First-principles data

At the HSE06 + SOC level, electrons in CsSrF3 (Pm-3m) shows a Seebeck coefficient at 600 K (doping 1e+18 per cm³) of -485 μV/K, a Seebeck coefficient at 600 K (doping 1e+19 per cm³) of -290 μV/K and a Seebeck coefficient at 600 K (doping 1e+20 per cm³) of -118 μV/K.
At the r²SCAN level, karrooite (MgTi2O5) (Cmcm) shows a strongest Raman line of 155 cm-1, a strongest Raman line percent of area of 22, a strongest Raman line efficiency of 650 ×10⁻⁹ per cm per sr, a total Raman efficiency of 2900 ×10⁻⁹ per cm per sr and a mean electronic permittivity of 4.70.
At the r2SCAN+U + SOC level, orthorhombic NiBaO₂ (Cmcm) shows a undoped Seebeck coefficient (900 K) of 97 μV/K.
According to r²SCAN, Ca2GeB2O7 (P-421m) (at 300 K) has a cubic forces at classical thermal displacements percent of harmonic of 13, a four phonon percent of heat carrying phonons scattering of 4 and a tunnelling percent of conductivity of 7.